DFT results

Compound, Symmetry, Case, Functional, Remark, Result
Y4C3, I-43d, "(100) surface, ending in half a plane of C over 2 Y", r²SCAN, -, direction-averaged surface stress (tensile positive) 1.2 N/m
ScSe8Zr4, "R-3m, rhombohedral", "neutral V_Se, Wyckoff position 6c at (0, 0, 0.25), Se-rich limit", r²SCAN, -, formation enthalpy 3.4 eV
Ca4AuSn3, P4/mmm, "(001) surface, ending in half a plane of Ca over Sn, Ca and Au and, on the other side, ending in half a plane of Ca over Sn and Ca", r²SCAN, -, average surface energy 0.94 J m-2; mean tensile surface stress τ (in-plane average) -0.4 N/m
Ca5Ag4Zn, P4/mmm, "(100) surface, ending in Ag4Zn over 5 Ca", r²SCAN, -, work function φ 3.8 eV
zinc-blende TeZn, -, "Zn_i, optimal growth conditions for forming the defect", r2SCAN+rVV10 with HSE06 band edges, -, E_form at the VBM (q = +2) 0.23 eV; E_form at the VBM (q = +1) 1.17 eV; E_form at the VBM (q = 0) 2.36 eV; E_form at the VBM (q = -1) 5.08 eV
(01-12)-oriented Ba4HfO6 surface, "R-3c, rhombohedral", "top layer O, then Ba and HfO, from the bulk band edges", HSE06, -, electron affinity χ 0.7 eV
La0.125Y0.875ScO3, "Pnma, orthorhombic", random alloy, HSE06, -, calculated band gap with SOC 6.14 eV; calculated Eg bowing factor 1.17 eV
Y3Ge4, Cmcm, dilute P solute, r²SCAN, it replaces Ge, ΔH_soln (at solute saturation) 0.73 eV; misfit volume ΔV -3.7 Å³ per solute atom
(14-50)-oriented NbO12Sc6 surface, "R-3, rhombohedral", "top layer O, then Sc6NbO10", r²SCAN, -, surface energy σ 1.2 J m-2
BaGeS4Si, "P2_1/m, monoclinic", V_Ba, HSE06, -, (2-/0) CTL above the VBM 1.54 eV; (2-/0) CTL below the CBM 1.86 eV
HfO2, "Pca2_1, orthorhombic", Si_Hf–La_Hf complex, PBE0, -, (-/0) CTL above the VBM 1.49 eV
(110)-oriented Cu2SSe2Si surface, "Cmc2_1, orthorhombic", "top layer SiSeS, then Cu", r²SCAN, -, unoccupied surface-state depth (Ec − Ess) 0.25 eV; direction-averaged surface stress (tensile positive) 0.0 N/m